DFT results

RuSi (Pm-3m), Li on Si's site, rich limits set by the pure elements or spontaneous vacancies, ignoring other compounds | r2SCAN (remark: not checked against measurements; may not be converged with the cell's size) | solution energy of Li under Ru-rich conditions, relative to bulk Li: -1.22 eV | solution energy of Li under Si-rich conditions, relative to bulk Li: -0.95 eV